Simulation summary

Calculations on the ligand transfer F* + NbCl5 → Cl* + NbFCl4, which hands Cl to a top Ga atom (originally bonded to 3 F and 2 O) on fluorinated β-Ga₂O₃ (010) surface with an F coverage of 11.6 nm⁻² (surface unit cell of 1.37 nm²) with rev-vdW-DF2//r2SCAN+rVV10 (remark: not checked against measurements; the surface is metastable, as it has a lower form) yield an energy of the lowest-energy bound state located relative to the separated reactants of -2.21 eV.